Calculated properties

Formula	Symmetry	Theory	Result
CsRbLi₆S₄	No. 8	r2SCAN+rVV10	D_calc 2.57 g/cm^3; decomposition energy (negative if stable) 41 meV atom⁻¹; cohesive energy (E_coh) 3.39 eV atom⁻¹
Tl₂PoI₆	No. 225	r2SCAN+rVV10	D_calc 6.04 g/cm^3; decomposition energy (negative if stable) 68 meV atom⁻¹; cohesive energy (E_coh) 2.18 eV atom⁻¹
Hg2Zn2(SO4)3	C2/c	r2SCAN+rVV10	D_calc 5.37 g/cm^3; decomposition energy (negative if stable) 49 meV atom⁻¹; cohesive energy (E_coh) 3.91 eV atom⁻¹
BaSn₂(BO₃)₂	No. 147	DFT (r2SCAN)	D_calc 4.18 g/cm^3; cohesive energy (E_coh) 5.80 eV atom⁻¹